DFT results

InGa2BN4 (space group Cm), at a pressure of 10 GPa by PBE+D3(BJ) -> computed direct band gap 1.168 eV
cubic LaAlO3 (space group Pm-3m), (110) biaxial strain, ε = -3% by PW91 -> computed direct band gap 3.078 eV; vs lab value: unstrained LaAlO3 (perovskite, R-3c): band gap 5.6 eV